Simulation summary

Crystal  Space group  Case  Functional  Remark  Result
orthorhombic ordered Hf0.5Zr0.5Zn2  Immm  -  MACE-MPA-0 (machine-learned potential)  -  bulk modulus 90 GPa
tetragonal ordered Hf3Zr0.5Ti0.5O  P4/mmm  -  HSE06  -  formation energy per atom -1.04 eV per atom
Au3Al  Immm  -  r²SCAN  doubtful: two programs disagree under PBEsol  b 4.275 Å
monoclinic ordered YAgSe0.75S0.25Te  Pm  -  HSE06  -  cell volume per atom 26.9 Å^3/atom
tetragonal NbO6TaV  P42nm  -  SevenNet-l3i5 (machine-learned potential)  not the ground state; without LO-TO splitting  highest Γ-point phonon frequency 799 cm^-1
CsTmO2  R-3m  on the lattice of RbTmO2  PBEsol+U+SOC  -  magnetic moment per atom 0.45 μB per atom
BaMg2Si2O7  C2/c  +2% uniaxial strain along [100]  AK13  -  average electron effective mass 0.54 mₑ
triclinic C48H20Cl4  P-1  -  rVV10  -  average electron effective mass 6.16 mₑ